Calculations on an O atom (neighbours Zn at 1.82 Å (which has 3 O), Ga at 1.88 Å (4 O), Zn at 1.90 Å (4 O); 2.99 Å from the defect) at an O vacancy (charge 0; the missing O was bonded to 2 Ga and 1 Zn; nearest metals Ga at 1.6 Å, Ga at 1.7 Å, Zn at 2.6 Å, Ga at 3.3 Å and Zn at 3.5 Å) in reduced-density amorphous InGaZnO4 (ρ = 5.24 g cm⁻³) with LAK ΔSCF on r2SCAN geometries (remark: not checked against measurements; a learned potential made the glass) yield a ΔEB(O 1s) with respect to the pristine-film O average of 0.50 eV.